[HSE06 with spin–orbit coupling] sodium zinc aluminum fluoride Na₂ZnAlF₇ [Imma], CB electrons: thermopower at room temperature for a doping level of 1e+18 cm⁻³ = -416 uV/K, thermopower at room temperature for a doping level of 1e+19 cm⁻³ = -224 uV/K, thermopower at room temperature for a doping level of 1e+20 cm⁻³ = -74 uV/K
[r²SCAN with spin–orbit coupling] double perovskite Sr₂InSbO₆, CB electrons: thermopower at room temperature for a doping level of 1e+18 cm⁻³ = -368 uV/K, thermopower at room temperature for a doping level of 1e+19 cm⁻³ = -181 uV/K, thermopower at room temperature for a doping level of 1e+20 cm⁻³ = -53 uV/K
[r²SCAN with spin–orbit coupling] Ni2In-type calcium fluoride, holes: thermopower at room temperature for a doping level of 1e+18 cm⁻³ = 670 uV/K, thermopower at room temperature for a doping level of 1e+19 cm⁻³ = 472 uV/K, thermopower at room temperature for a doping level of 1e+20 cm⁻³ = 279 uV/K, thermopower at room temperature for a doping level of 1e+21 cm⁻³ = 120 uV/K
[r²SCAN with spin–orbit coupling] YTOS [I4/mmm], holes (remark: The undoped crystal's own electrons and holes change the coefficient by 10 μV/K or more up to 10¹⁸ per cm³ at 900 K, and the second set's often at heavier doping and lower temperature too. Those values hang on the gap, and on giving electrons and holes the same relaxation time. r2SCAN usually makes a gap too narrow. HSE06 gives these bands a gap of 1.91 eV): thermopower at room temperature for a doping level of 1e+18 cm⁻³ = 513 uV/K, thermopower at room temperature for a doping level of 1e+19 cm⁻³ = 317 uV/K, thermopower at room temperature for a doping level of 1e+20 cm⁻³ = 140 uV/K, thermopower at room temperature for a doping level of 1e+21 cm⁻³ = 55 uV/K
[HSE06 with spin–orbit coupling] SrO2 [C2/c], holes: thermopower at room temperature for a doping level of 1e+18 cm⁻³ = 767 uV/K, thermopower at room temperature for a doping level of 1e+19 cm⁻³ = 569 uV/K, thermopower at room temperature for a doping level of 1e+20 cm⁻³ = 372 uV/K, thermopower at room temperature for a doping level of 1e+21 cm⁻³ = 184 uV/K
[r²SCAN with spin–orbit coupling] calcium aluminum fluoride Ca₂AlF₇ [Pnma], holes (remark: The holes are so heavy that they may hop rather than move in bands, which the calculation assumes): thermopower at room temperature for a doping level of 1e+18 cm⁻³ = 797 uV/K, thermopower at room temperature for a doping level of 1e+19 cm⁻³ = 598 uV/K, thermopower at room temperature for a doping level of 1e+20 cm⁻³ = 400 uV/K, thermopower at room temperature for a doping level of 1e+21 cm⁻³ = 196 uV/K
[HSE06 with spin–orbit coupling] Sr3SeS2 [Immm], holes: thermopower at room temperature for a doping level of 1e+18 cm⁻³ = 488 uV/K, thermopower at room temperature for a doping level of 1e+19 cm⁻³ = 297 uV/K, thermopower at room temperature for a doping level of 1e+20 cm⁻³ = 140 uV/K, thermopower at room temperature for a doping level of 1e+21 cm⁻³ = 50 uV/K
[HSE06 with spin–orbit coupling] Si₃As₄ [P-43m], holes: thermopower at room temperature for a doping level of 1e+18 cm⁻³ = 628 uV/K, thermopower at room temperature for a doping level of 1e+19 cm⁻³ = 430 uV/K, thermopower at room temperature for a doping level of 1e+20 cm⁻³ = 235 uV/K, thermopower at room temperature for a doping level of 1e+21 cm⁻³ = 68 uV/K
[r²SCAN with spin–orbit coupling] orthorhombic zinc silicon nitride [Pna2₁], holes: thermopower at room temperature for a doping level of 1e+18 cm⁻³ = 690 uV/K, thermopower at room temperature for a doping level of 1e+19 cm⁻³ = 492 uV/K, thermopower at room temperature for a doping level of 1e+20 cm⁻³ = 298 uV/K, thermopower at room temperature for a doping level of 1e+21 cm⁻³ = 131 uV/K
[r²SCAN with spin–orbit coupling] scandium platinum phosphide ScPtP [Pnma], CB electrons (remark: The undoped crystal's own electrons and holes change the coefficient by 10 μV/K or more up to 10²⁰ per cm³ at 300 K, up to 10²⁰ at 600 K and up to 10²¹ at 900 K, and the second set's often at heavier doping and lower temperature too. Those values hang on the overlap, and on giving electrons and holes the same relaxation time. r2SCAN can close a real gap. HSE06 gives these bands no gap): thermopower at room temperature for a doping level of 1e+18 cm⁻³ = -4 uV/K, thermopower at room temperature for a doping level of 1e+19 cm⁻³ = -5 uV/K, thermopower at room temperature for a doping level of 1e+20 cm⁻³ = -13 uV/K, thermopower at room temperature for a doping level of 1e+21 cm⁻³ = -22 uV/K
[r²SCAN with spin–orbit coupling] Li₃Zn₂SbO₆ [C2/m], CB electrons: thermopower at room temperature for a doping level of 1e+18 cm⁻³ = -384 uV/K, thermopower at room temperature for a doping level of 1e+19 cm⁻³ = -196 uV/K, thermopower at room temperature for a doping level of 1e+20 cm⁻³ = -60 uV/K
[r²SCAN with spin–orbit coupling] ordered In₀.₅Ga₀.₅F₃ [R-3], holes (remark: The holes are so heavy that they may hop rather than move in bands, which the calculation assumes): thermopower at room temperature for a doping level of 1e+18 cm⁻³ = 802 uV/K, thermopower at room temperature for a doping level of 1e+19 cm⁻³ = 604 uV/K, thermopower at room temperature for a doping level of 1e+20 cm⁻³ = 406 uV/K, thermopower at room temperature for a doping level of 1e+21 cm⁻³ = 218 uV/K